{"compound": "monoclinic TiSnS₂Se₂", "space_group": "Cm, no. 8", "method": "vdW-DF", "DOS within ~0.2 eV of EF [states/eV per atom]": 0.251}
{"compound": "rhombohedral PoSe₂", "space_group": "R3̄m, no. 166", "method": "M06-2X", "computed Eg (direct) [eV]": 3.020}